Simulation summary

formula	case	method	remark	energy difference ΔE with respect to the P31c phase [meV/atom]
β-Si3N4	P63 before optimization	GGA-PBEsol	doubtful: it includes the strain energy of another functional's geometry	-0.30